When Ti2ZrMoC4 in R3m is calculated with DFT-r2SCAN, the cell volume per atom is 10.9 Å³/atom.
When the (1 1 0) surface of BiInAg in F-43m (9.6 Å film) is calculated with HSE03, the electron work function is 4.09 eV.
We ran DFT-PBEsol on WMoIrAg in Pmma and found that its density of states N(E) averaged over approximately E_F ± 0.2 eV is 0.589 states/eV per atom, its Hill shear modulus is 122.7 GPa, its polycrystalline Young's modulus (Hill) is 320.7 GPa, its Poisson's ratio from the Hill-averaged bulk and shear moduli is 0.307, its longitudinal wave velocity of the polycrystalline aggregate is 5.254 km s⁻¹ and its S-wave velocity of the polycrystalline material is 2.773 km s⁻¹.
When a neutral calcium antisite on the strontium site in CaSr2SbBr3 in P4/mmm (28-atom cell) is calculated with DD-RSH-CAM, the calculated largest spacing between adjacent energy levels near the Fermi level is 2.923 eV and the calculated energy gap between occupied and unoccupied states is 2.923 eV.